Simulation summary

- hydroxylated monoclinic ZrO2(-111), with 4.5 bridging OH per nm², reaction O-H* + SiCl4 → O-SiCl3* + HCl (first ligand exchange), 1.33 nm² cell: r2SCAN+rVV10 (remark: this method missed its lab check on barriers; the products lie above the transition state; the saddle covers only part of the step) activation barrier (from the adsorbed state) 0.67 eV, transition-state energy (relative to the separated reactants) -1.24 eV, overall barrier (largest rise from any state to a later one, desorption included) 0.77 eV
- tetragonal WSi₂ in I4/mmm, vacancy-mediated Ni diffusion, Si-site substitutional–vacancy pair, vacancy also on the Si site: DFT (r2SCAN) Bader charge of Ni (in the lowest state) -0.31 e, magnetic moment of Ni (in the lowest state) 0.0 μB, relaxation volume (in the lowest state) -2.3 Å³, shortest Ni-Si distance (in the lowest state) 2.43 Å, shortest Ni-W distance (in the lowest state) 2.64 Å
- reaction CoBr₂(g) + e⁻ → CoBr⁺(g) + Br(g) + 2e⁻: r2SCAN-D4//ωB97X-D3(BJ) (remark: not checked against measurements; an electronic state is unsure) thermochemical threshold energy at 0 K 12.23 eV
- reaction Si2H6* → SiH3SiH2* + H* on Ni/Si-terminated NiSi(111) precovered with 1.9 acac per nm², 1.54 nm² cell, acac: acetylacetonate: r2SCAN+rVV10//rev-vdW-DF2 (remark: the same calculation in rev-vdW-DF2 missed its lab check on clean surfaces' barriers; getting through the layer probably has a higher barrier; no saddle, as the path falls straight to the products) energy of the proposed path's top above the adsorbed reactant 0.02 eV, energy of the proposed path's top above the separately adsorbed products 1.26 eV, energy of the proposed path's top relative to the gas-phase reactant -0.43 eV
- reduced-density amorphous InGaZnO₄ (ρ = 5.53 g cm⁻³), Ga atom (neighbours O at 1.81, 1.82 and 1.83 Å; nearest metal Ga at 2.64 Å; 2.44 Å from the defect) at an O vacancy holding one H (charge 0; as H on metal; the missing O was bonded to 1 In and 2 Ga; nearest metals Ga at 1.6 Å, In at 2.1 Å, Ga at 2.4 Å, In at 3.5 Å and Zn at 3.5 Å): LAK on r2SCAN geometries (remark: a learned potential made the glass; this form is never the stable one in HSE06) net s spin on the atom (in its PAW sphere) 0.021 electrons, net p spin on the atom (in its PAW sphere) 0.056 electrons, net d spin on the atom (in its PAW sphere) 0.021 electrons
- gas-phase reaction SiMe3(NHtBu) → SiMe3(NH2) + Me2C=CH2: transition-state theory on ωB97M(2)//PBE0-D3(BJ) (remark: not checked against measurements) log10 of the high-pressure rate constant in s⁻¹ (200 °C) -19.7, log10 of the high-pressure rate constant in s⁻¹ (300 °C) -13.9, log10 of the high-pressure rate constant in s⁻¹ (400 °C) -9.8
- atom of copper in place of silicon at the coincidence boundary between Si-terminated (111) CoSi₂ and Ta-terminated (0001) TaN of the WC structure type, solute substitution for Si at a distance of 1.2 Å from the interface plane, one solute per 0.86 nm², 7:12 surface-cell coincidence, 10.9° rotation, strain on TaN -2.2% and -2.2%: DFT (r2SCAN) (remark: not checked against measurements; an idealized interface, with no sites tried inside the TaN) segregation energy from a substitutional site in bulk CoSi2 (negative if bound) -0.70 eV
- interstitial B at the Σ9 (221)[1-10] symmetric tilt grain boundary in fluorite CoSi2, areal solute density 0.79 atoms/nm²: DFT (r2SCAN) shortest B-Co distance 1.87 Å, shortest B-Si distance 2.21 Å, Bader charge of the B solute -0.54 e, expansion normal to the boundary, relative to the clean one 0.08 Å
- monoclinic HfO2 in P21/c, interstitial H next to interstitial N, net spin 1 μB at charge +3 and 0 μB at charge +2, in a metastable form at charge +2: DFT (r2SCAN) (remark: the pair isn't bound at some charges; this method missed its lab check) transition level above valence band (+3/+2) 1.01 eV, transition level below conduction band (+3/+2) 3.57 eV
- glassy Ga₂O₃, O atom (bonded to 3 Ga; 3.96 Å from the defect) (the higher in shift of 2 such) at an O vacancy (charge +2; the missing O was bonded to 3 Ga; nearest metals Ga at 1.7 Å, Ga at 2.0 Å, Ga at 2.0 Å, Ga at 3.0 Å and Ga at 3.5 Å): DFT (r2SCAN) (remark: not checked against measurements; a learned potential made the glass; includes a lasting rearrangement of the glass; without the cell's charged background, about 0.2 eV higher per unit of positive charge; with the core hole its sign may differ) initial-state O 1s binding-energy shift (relative to its element's mean in the defect-free film) 0.19 eV, initial-state O 1s binding-energy shift (relative to the same atom without the defect) 0.04 eV
- the gas-phase ion-pair formation e⁻ + GaF3(C2H4) → GaF2(C2H4)⁺ + F⁻ + e⁻: CCSD(T)//ωB97X-D3(BJ) (remark: not checked against measurements) thermochemical threshold energy at 0 K 9.68 eV
- Hf(NH₂)I₂* → HfI₂* + NH₂* on Hf/N-terminated HfN(100): rev-vdW-DF2 (remark: this method missed its lab check) activation barrier from the adsorbed reactant 1.10 eV
- gaseous NbH2⁻, anion of: niobium dihydride: ωB97M-V//ωB97X-D3(BJ) ground-state spin multiplicity 5
- (101)-oriented alpha-cristobalite SiO₂ with 4.9 surface NH₂ sites per nm², band of the umbrella of CH3 bonded to Si (3 modes per cell) at the reacting site after the step N-H* + SiMe3(NMe2) → N-SiMe3* + HNMe2, in-plane cell area of 1.6 nm²: DFT-PBEsol (remark: not checked against measurements; one of several forms of this termination; the product may have lower forms) infrared intensity (per cell, field normal to the surface) 46 km/mol
- gas-phase dissociative ionization e⁻ + GeCl(OEt) → GeCl + OEt⁺ (rearranged) + 2 e⁻: r2SCAN-D4//ωB97X-D3(BJ) (remark: not checked against measurements) thermochemical threshold energy at 0 K 10.19 eV
- polar orthorhombic (Pca21) Hf0.25Zr0.75O2 with uncompensated vacancies on 3.12% of the O sites, stress-free, one quasi-random Zr24Hf8O62 cell, single domain, axis 1 the long one and 3 along the polarization as counted from fluorite: r2SCAN+rVV10 (remark: not checked against measurements) elastic constant C11 377 GPa, elastic constant C22 378 GPa, elastic constant C33 345 GPa, elastic constant C23 120 GPa, elastic constant C13 110 GPa, elastic constant C12 151 GPa
- clean (0001) surface of ruthenium, reaction HfCp(NMe2)3 → C11H22HfN3* + H* (by C-H scission; HfCp(NMe2)3 = (cyclopentadienyl)tris(dimethylamido)hafnium) at a full inhibitor layer of CF3COOH (bound by CF3COOH → C2O2F3* + ½ H2; 6.3 per nm²), less one molecule per cell,, A = 1.57 nm² per cell: rev-vdW-DF2//r2SCAN+rVV10 (remark: not checked against measurements) transition-state energy (relative to the separated reactants) 1.13 eV, shift of the transition-state energy by the inhibitor (inhibited less uninhibited surface, each at its best site) 3.46 eV
- parallel bilayer of HfSe2 on GaSe in AbbA AbC stacking, site order bottom to top, uppercase = anion, coherently strained layers: HSE06-D3(BJ) on r2SCAN+rVV10 geometries (remark: not checked against measurements; sensitive to the layer spacing, which this method didn't relax) energy relative to AbbA BcA stacking 117.16 meV per unit cell
- atomic F adsorbed on Si0.5Ge0.5(100), with OH on each dimer's Si and H on its Ge, on alternate sides of the row, coverage of 0.82 × 10¹⁴ cm⁻²: ωB97M-V//r2SCAN+rVV10 (remark: not checked against measurements; one random arrangement of the alloy; a bond of the surface opens) adsorption energy (negative if bound) -4.16 eV, adsorption energy (against half a free F2 molecule) -3.35 eV
- clean (100) surface of copper, reaction MoF6 → MoF5* + F*, A = 1.01 nm², P = 10 Pa: transition-state theory on rev-vdW-DF2//r2SCAN+rVV10 (remark: this method missed its lab check on sticking probabilities) Arrhenius activation energy of the reaction from the adsorbed state (250 °C) 1.11 eV, log10 of the rate constant of the reaction from the adsorbed state in s⁻¹ (250 °C) 0.9, log10 of the reverse rate constant in s⁻¹ (250 °C) 8.1, log10 of the forward rate per site in s⁻¹, ignoring the reverse reaction (250 °C) -0.1
- amorphous mixed oxide of indium, gallium and zinc in the atomic proportions 2:1:1, O atom (bonded to 3 In and 1 Ga; 2.68 Å from the defect) at an O vacancy holding one H (charge +1; as H on metal; the missing O was bonded to 1 In and 2 Ga; nearest metals Ga at 1.8 Å, In at 2.0 Å, Ga at 2.7 Å, Zn at 3.2 Å and In at 3.3 Å): LAK on r2SCAN geometries (remark: such values missed their lab check; a learned potential made the glass; the sign means little, as η is near 1) quadrupole coupling C_Q of ¹⁷O -3.10 MHz
- vapor-phase conversion of BCl₃ and SiH₃N(CH₃)₂ into BCl₂N(CH₃)₂ and SiH₃Cl by exchange of ligands: PW6B95-D3(BJ)//ωB97X-D3(BJ) (remark: not checked against measurements) activation enthalpy at 298 K (from separated reactants, singlet path) -27.2 kJ/mol
- cubic Y₂O₃ in Ia-3, Hᵢ-F_{O} associate, net charge 0 e: DFT (r2SCAN) (remark: such values missed their lab check) initial-state O 1s binding-energy shift from the perfect crystal (one atom 1.9 Å from the defect's centre) -0.12 eV, initial-state O 1s binding-energy shift from the perfect crystal (one atom 2.2 Å from the defect's centre) -0.07 eV, initial-state O 1s binding-energy shift from the perfect crystal (one atom 2.7 Å from the defect's centre) -0.09 eV, initial-state O 1s binding-energy shift from the perfect crystal (one atom 4.3 Å from the defect's centre) -0.14 eV, initial-state O 1s binding-energy shift from the perfect crystal (one atom 4.4 Å from the defect's centre) -0.14 eV, initial-state O 1s binding-energy shift from the perfect crystal (one atom 4.5 Å from the defect's centre, the lower in value of 2 sorts there) -0.21 eV
- amorphous Al2O3, reaction Al-O + CH3OH → Al-OCH3 + H-O of one molecule with one Al-O bond, at one 2.08 Å bond picked for a low transition state, with the attacked Al bonded to 5 O, and the leaving O to 3 Al at angles of 88° and 125° to the bond: rev-vdW-DF2 on r2SCAN+rVV10 geometries (remark: barely checked against measurements; a learned potential made the glass; other bonds change too; probably about 0.2 eV too low, to judge by coupled cluster on molecules; the search is unsure in glasses with a metal; the attacked bond doesn't fully break; a higher saddle may lie on the way) transition-state energy (relative to the free gas and the empty glass) 1.40 eV
- wurtzite ZnO in P63mc, Si on Zn's site next to a vacancy of Zn, in its lowest form at each charge: DFT (r2SCAN) (remark: not checked against measurements) lowest principal value of the elastic dipole (positive if it expands the crystal) (charge 0) -4.5 eV, middle principal value of the elastic dipole (positive if it expands the crystal) (charge 0) -3.8 eV, highest principal value of the elastic dipole (positive if it expands the crystal) (charge 0) -1.5 eV
- amorphous ZrO2 on amorphous Al2O3, Zr atom (bonded to 6 O at 1.97 to 2.14 Å; 1.1 Å into the amorphous ZrO2 from the interface) in a stack: hybrid DFT (HSE06) (remark: one small model of the interface) intrinsic-atomic-orbital (IAO) charge of Zr (ground state) 1.62 e
- La₂O₃ with an amorphous structure, one H2O molecule, guest stationary in the most stable position of one cell, its centre 2.64 Å from the nearest atom of the empty glass, nearest guest–host pair H–O at 1.54 Å: r2SCAN+rVV10 (remark: a learned potential made the glass; for the intact gas, which may also react with the glass; a structure isn't fully relaxed) harmonic wavenumber of the guest with the glass held still (highest mode) 2780 cm-1, harmonic wavenumber of the guest with the glass held still (2nd highest mode) 2380 cm-1, harmonic wavenumber of the guest with the glass held still (3rd highest mode) 1580 cm-1, harmonic wavenumber of the guest with the glass held still (4th highest mode) 1050 cm-1, harmonic wavenumber of the guest with the glass held still (5th highest mode) 1050 cm-1, harmonic wavenumber of the guest with the glass held still (6th highest mode) 880 cm-1
- perovskite-type NaTaO₃, (001) film, +1% epitaxial strain, P21/m structure, pseudocubic cell with a ≤ b: DFT-PBEsol (remark: the same calculation in r2SCAN+rVV10 missed its lab check; r2SCAN+rVV10 missed a lab check of how strain shifts anatase's soft mode; the soft mode is very sensitive to the pseudopotentials) soft-mode frequency along a 51 cm-1, soft-mode frequency along b 29 cm-1, soft-mode frequency along c 29 cm-1, soft-mode share of the ionic permittivity along a 0.15, soft-mode share of the ionic permittivity along b 0.98, soft-mode share of the ionic permittivity along c 0.19
- an adlayer of acac on Al/Sc-terminated Al3Sc(111), 2.03 nm² cell, acac: acetylacetonate: rev-vdW-DF2 work function (2.0 per nm²) 3.30 eV, mean Bader charge per adsorbate (2.0 per nm²) -2.06 e, work function (2.5 per nm²) 3.25 eV, mean Bader charge per adsorbate (2.5 per nm²) -2.12 e, work function (3.0 per nm²) 2.82 eV, mean Bader charge per adsorbate (3.0 per nm²) -1.66 e
- gaseous SnMe(NMe2)3⁻, doublet, anion of: tris(dimethylamido)(methyl)tin: ωB97X-D3(BJ) zero-point energy 7.557 eV
- H atom transfer from adsorbed AlHI to the Al-terminated Al₃Ti(110) surface, leaving AlI*: harmonic transition-state theory on rev-vdW-DF2 (remark: this method missed its lab check on barriers) log10 of the forward rate constant in s⁻¹ (200 °C) 9.8, log10 of the forward rate constant in s⁻¹ (300 °C) 10.5, log10 of the forward rate constant in s⁻¹ (400 °C) 10.9, log10 of the backward rate constant in s⁻¹ (300 °C, per site at unit coverages) 10.8
- B-doped wurtzite AlN with B on 16.7% of cation sites, (0001) layer under equibiaxial strain of 0%, one Al₄₀B₈N₄₈ special quasi-random cell, domain-wall-free polarity inversion through the h-BN-like layered structure: DFT (LDA) spontaneous polarization (half the charge switched along c) 144.5 μC/cm²